H diffusion along the coincidence interface of Cu(111) with Ta-terminated trigonal Ta2N(0001), 13:9 surface unit cells, twist angle 13.9°, in-plane strain in Ta2N of -1.2% and -1.2% | r2SCAN meta-GGA (remark: this method missed its lab check; an idealized interface) | energy barrier for interstitial hydrogen migration parallel to [-101] 0.55 eV | energy barrier for interstitial hydrogen migration parallel to [1-21] 0.55 eV
H diffusion along the coincidence interface of Mo(110) with N-terminated wurtzite AlN(000-1), 6:5 surface unit cells, twist angle 19.5°, in-plane strain in AlN of 1.4% and -0.6% | DFT (PBEsol) (remark: the same calculation in r2SCAN missed its lab check; an idealized interface) | energy barrier for interstitial hydrogen migration parallel to [-111] 0.70 eV | energy barrier for interstitial hydrogen migration parallel to [1-12] 0.70 eV